Computed values

| formula | case | theory | remark | gallium-71 quadrupolar coupling C_Q [MHz] |
|---|---|---|---|---|
| am-InGaZnO4 | Ga atom (bonded to 4 O; 3.15 Å from the defect) at interstitial H (charge +1; as a hydroxyl; nearest metals Zn at 2.5 Å, Zn at 2.5 Å, In at 2.6 Å, Zn at 2.7 Å and Ga at 3.1 Å) | LAK on r2SCAN geometries | such values missed their lab check; a learned potential made the glass; includes a lasting rearrangement of the glass | 18.2 |